{"formula": "LaZr₂Ir₂(100) surface", "sg": "I4/mmm", "case": "4.5 Å film", "xc": "r2SCAN", "surface energy per unit area [J m-2]": 1.48}